orthorhombic Sr₂La₂O₅ (Cmce, orthorhombic)
functional: perturbation theory (r2SCAN)
ion-clamped dielectric constant passed to AMSET: 4.2